{"formula": "a-Te73Ge14Se13", "xc": "r2SCAN+rVV10", "remark": "a learned potential made the glass; its conductivities tend to be high", "minimum thermal conductivity κ_min at room temperature from the Cahill model [W/(m K)]": 0.23, "Cahill-Pohl minimum thermal conductivity at high temperature [W/(m K)]": 0.24, "longitudinal sound speed cL [km/s]": 2.18, "shear-wave velocity VS [km/s]": 1.18}
{"formula": "a-SiO2-Nb2O5-Ta2O5-PbO (molar ratio 48.9:23.7:20.1:7.2)", "xc": "r2SCAN+rVV10", "remark": "a learned potential made the glass", "minimum thermal conductivity κ_min at room temperature from the Cahill model [W/(m K)]": 0.74, "Cahill-Pohl minimum thermal conductivity at high temperature [W/(m K)]": 0.79, "longitudinal sound speed cL [km/s]": 3.97, "shear-wave velocity VS [km/s]": 2.36}
{"formula": "amorphous C70H30 at 1.951 g/cm³", "xc": "r2SCAN+rVV10", "remark": "a learned potential made the glass", "minimum thermal conductivity κ_min at room temperature from the Cahill model [W/(m K)]": 1.9, "Cahill-Pohl minimum thermal conductivity at high temperature [W/(m K)]": 3.3, "longitudinal sound speed cL [km/s]": 10.6, "shear-wave velocity VS [km/s]": 5.93}
{"formula": "a-Ta2O5-Bi2O3 (molar ratio 80:20)", "xc": "r2SCAN+rVV10", "remark": "a learned potential made the glass", "minimum thermal conductivity κ_min at room temperature from the Cahill model [W/(m K)]": 0.69, "Cahill-Pohl minimum thermal conductivity at high temperature [W/(m K)]": 0.73, "longitudinal sound speed cL [km/s]": 3.70, "shear-wave velocity VS [km/s]": 2.03}